Computed values

Compound & Case & Theory & Remark & Result \\
\hline
Si(111) terminated with one H per outermost Si atom & etch step (*Si)SiCl3 + Cl2(g) → *SiCl + SiCl4(g) (Cl2 breaking the last Si-Si back bond), simulation cell with a 1.15 nm² cross-section parallel to the surface & transition-state theory on RPBE//r²SCAN+rVV10 & r2SCAN+rVV10 missed its lab check on barriers; a lower path may exist & log10 of the rate in s⁻¹ at which a free site reacts over the barrier with the gas at 1 Torr, 25 °C -21.4; log10 of the rate in s⁻¹ at which a free site reacts over the barrier with the gas at 1 Torr, 250 °C -11.2; log10 of the rate in s⁻¹ at which a free site reacts over the barrier with the gas at 1 Torr, 600 °C -5.7 \\
OH-terminated amorphous SiO$_2$ (4.1 OH nm⁻²) & etch step (*O)2SiF2 + HCOOH(g) → (*O)SiF2(OCHO) + *OH (HCOOH breaking the Si-O back bond; once the site has reacted with 1 HF), attack on the 1.61 Å bond of the Si with pre-reaction bonds to F (1.57, 1.58 Å) and O (1.60, 1.61 Å), in a cell of 1.45 nm² & transition-state theory on HSE06-D3(BJ)//r²SCAN+rVV10 with a CCSD(T) cluster correction & r2SCAN+rVV10 missed its lab check on barriers; one patch of a glass that a learned potential made; one site of one small amorphous model; the surface is metastable, as it has a lower form & log base 10 of the number of barrier crossings per second per open site from the gas at 25 °C and 1 Torr -4.8; log base 10 of the number of barrier crossings per second per open site from the gas at 250 °C and 1 Torr -2.4; log base 10 of the number of barrier crossings per second per open site from the gas at 600 °C and 1 Torr -0.9; common logarithm of the rate coefficient in s⁻¹ for crossing the barrier from the adsorbed state at 25 °C -3.7; common logarithm of the rate coefficient in s⁻¹ for crossing the barrier from the adsorbed state at 250 °C 3.1; common logarithm of the rate coefficient in s⁻¹ for crossing the barrier from the adsorbed state at 600 °C 6.7 \\